Calculated properties

Q: What does r²SCAN give for TiVMn2 (space group P4/mmm)?
A: The enthalpy of formation is -0.18 eV atom⁻¹.

Task: estimate the r²SCAN result for rhombohedral Pd<sub>6</sub>Te (space group R-3m, #166).
Answer: average Pd Bader charge -0.07 e and average Te Bader charge 0.44 e

Task: estimate the r²SCAN result for Y4MgCu5 (space group P4/mmm).
Answer: mean Bader atomic volume of yttrium 16.5 Å³, mean Bader atomic volume of magnesium 6.7 Å³ and mean Bader atomic volume of copper 24.9 Å³

Q: What does r²SCAN give for monoclinic Y<sub>2</sub>Cr<sub>3</sub>Si<sub>4</sub> (space group P2<sub>1</sub>/c, #14)?
A: The maximum local spin magnetic moment μ<sub>spin</sub> within a sphere is 2.93 Bohr magnetons, the average spin splitting in the highest 1 eV of occupied states is 0.046 eV, the mean spin splitting ⟨ΔE<sub>s</sub>⟩ of the empty bands (lowest 1 eV) is 0.045 eV, the highest degree of spin polarisation of an electric current is 20 % and the energy change from the most favourable altermagnetic order to the most favourable competing order is 8.8 meV per magnetic atom.